Simulation summary

Within PBE0-D3(BJ), gaseous PtF6 (remark: spin-orbit coupling is treated only roughly) is found to have a dipole moment of 0.00 D, a HOMO energy of -11.02 eV, a theoretical HOMO-LUMO gap of 2.51 eV, a zero-point energy of 38.2 kJ/mol and a standard entropy at 298 K of 347 J/(mol K).

Within ωB97M-V without VV10//ωB97X-D3(BJ), gaseous Ta(NEt)Br3 (name: tribromo(ethylimido)tantalum) is found to have a dipole moment of 2.08 D.

gaseous InMe2(SiCl3) (name: dimethyl(trichlorosilyl)indium) was studied in ωB97M-V without VV10//ωB97X-D3(BJ), where its dipole moment equals 3.29 D.

gaseous SnMe3(CH2Ph) was studied in PBE0-D3(BJ), where its dipole moment equals 0.91 D, its HOMO energy equals -6.30 eV, its theoretical HOMO-LUMO gap equals 5.92 eV, its zero-point energy equals 594.0 kJ/mol, its standard entropy at 298 K equals 509 J/(mol K) and its harmonic wavenumber of the strongest infrared band equals 780 cm-1.

gaseous NbH (name: niobium monohydride) was studied in ωB97M-V without VV10//ωB97X-D3(BJ), where its dipole moment equals 2.58 D.

Within ωB97M-V without VV10//ωB97X-D3(BJ), gaseous Si(CF3)F2 (name: difluoro(trifluoromethyl)silicon) is found to have a dipole moment of 1.54 D.

the Al–Tl pair (neutral atoms, isolated) (lowest electronic state found, positive if the Tl end is positive) was studied in scalar-relativistic r2SCAN, where its dipole moment (0.6 Å apart) equals 2.23 D, its dipole moment (0.7 Å apart) equals 2.55 D, its dipole moment (0.8 Å apart) equals 1.43 D, its dipole moment (0.9 Å apart) equals 1.08 D, its dipole moment (1 Å apart) equals -0.51 D and its dipole moment (1.1 Å apart) equals -0.11 D.

gaseous Zn2Cl4, the dimer of ZnCl2 (from the crystal with space group Pna21, 4 formula units per primitive cell) was studied in rev-vdW-DF2, where its dipole moment equals 0.00 D and its lowest harmonic wavenumber equals 25 cm-1.

Within PBE0-D3(BJ), gaseous ScCp2(SH) is found to have a dipole moment of 3.19 D, a HOMO energy of -6.59 eV, a theoretical HOMO-LUMO gap of 4.99 eV, a zero-point energy of 468.2 kJ/mol, a standard entropy at 298 K of 453 J/(mol K) and a harmonic wavenumber of the strongest infrared band of 810 cm-1.

gaseous TeO (name: tellurium monoxide) was studied in ωB97M-V without VV10//ωB97X-D3(BJ), where its dipole moment equals 3.12 D.

Within ωB97X-D3(BJ), gaseous RuH(NHSi(NH2)3)(dmbd)(CO)2 (dmbd: 2,3-dimethylbutadiene) is found to have a dipole moment of 3.72 D.

gaseous SnCl3(OPh) was studied in PBE0-D3(BJ), where its dipole moment equals 1.18 D, its HOMO energy equals -7.09 eV, its theoretical HOMO-LUMO gap equals 4.18 eV, its zero-point energy equals 258.3 kJ/mol, its standard entropy at 298 K equals 485 J/(mol K) and its harmonic wavenumber of the strongest infrared band equals 1259 cm-1.